At the r2SCAN meta-GGA level, tetragonal CuLa$_2$Rh$_4$Sn$_3$ (space group P$\bar{4}$m2, #115) shows an interband ε2 (0.5 eV) of 74, an interband ε2 (0.75 eV) of 44, an interband ε2 (1 eV) of 36, an interband ε2 (1.25 eV) of 26, an interband ε2 (1.5 eV) of 20 and an interband ε2 (2 eV) of 17. At the r2SCAN meta-GGA level, orthorhombic Ni$_2$Pt (space group Cmcm, #63) shows an interband ε2 (0.5 eV) of 94, an interband ε2 (0.75 eV) of 51, an interband ε2 (1 eV) of 43, an interband ε2 (1.25 eV) of 39, an interband ε2 (1.5 eV) of 35 and an interband ε2 (2 eV) of 23. According to r2SCAN meta-GGA, trigonal Ag$_2$AuY$_3$ (space group P$\bar{3}$m1, #164) has an interband ε2 (3 eV) of 5.8 and an interband ε2 (5 eV) of 5.7. According to r2SCAN meta-GGA, monoclinic Hf$_2$N$_4$NbSc (space group P2/m, #10) has an interband ε2 (0.5 eV) of 8.4, an interband ε2 (0.75 eV) of 40, an interband ε2 (1 eV) of 21, an interband ε2 (1.25 eV) of 47, an interband ε2 (1.5 eV) of 19 and an interband ε2 (2 eV) of 6.5. According to r2SCAN meta-GGA, tetragonal MgPd$_3$Sr$_2$Zn$_4$ (space group P$\bar{4}$m2, #115) has an interband ε2 (3 eV) of 6.2 and an interband ε2 (5 eV) of 2.6. According to r2SCAN meta-GGA, orthorhombic Al$_3$Ca (space group Pmmn, #59) has an interband ε2 (3 eV) of 15 and an interband ε2 (5 eV) of 3.8. According to r2SCAN meta-GGA, La4RhZn (space group F-43m) has an interband ε2 (0.5 eV) of 118, an interband ε2 (0.75 eV) of 70, an interband ε2 (1 eV) of 56, an interband ε2 (1.25 eV) of 46, an interband ε2 (1.5 eV) of 35 and an interband ε2 (2 eV) of 20. At the r2SCAN meta-GGA level, BaAu3P (space group Cmcm) shows an interband ε2 (3 eV) of 8.4 and an interband ε2 (5 eV) of 6.3. At the r2SCAN meta-GGA level, monoclinic IrPt$_5$Sc$_4$ (space group C2/m, #12) shows an interband ε2 (3 eV) of 13 and an interband ε2 (5 eV) of 13. At the r2SCAN meta-GGA level, tetragonal Cu$_5$In (space group P4/mmm, #123) shows an interband ε2 (0.5 eV) of 82, an interband ε2 (0.75 eV) of 21, an interband ε2 (1 eV) of 14, an interband ε2 (1.25 eV) of 8.4, an interband ε2 (1.5 eV) of 5.7 and an interband ε2 (2 eV) of 7.4. At the r2SCAN meta-GGA level, orthorhombic B$_2$CrTi (space group Amm2, #38) shows an interband ε2 (3 eV) of 20 and an interband ε2 (5 eV) of 13. At the r2SCAN meta-GGA level, tetragonal Ir$_3$MgMo$_2$ (space group P4/mmm, #123) shows an interband ε2 (0.5 eV) of 37, an interband ε2 (0.75 eV) of 34, an interband ε2 (1 eV) of 40, an interband ε2 (1.25 eV) of 39, an interband ε2 (1.5 eV) of 37 and an interband ε2 (2 eV) of 35.